Calculated properties

Task: estimate the r2SCAN+rVV10 result for Ce-doped polar orthorhombic ZrO<sub>2</sub> (Pca2₁) with Ce on 9.38% of cation sites (fully relaxed Zr<sub>29</sub>Ce<sub>3</sub>O<sub>64</sub> supercell, one special quasi-random structure) (remark: not checked against measurements).
Answer: B<sub>VRH</sub> 209 GPa and Hill-averaged shear modulus 102 GPa

Q: What does r2SCAN+rVV10 give for polar orthorhombic (Pca21) HfO<sub>2</sub> with Al on 6.25% of the cation sites and V on 6.25% of the cation sites (fully relaxed Hf<sub>28</sub>Al<sub>2</sub>V<sub>2</sub>O<sub>64</sub> supercell, one special quasi-random structure) (remark: not checked against measurements; uncertain, as one strain is very soft)?
A: The B<sub>VRH</sub> is 175 GPa and the Hill-averaged shear modulus is 83 GPa.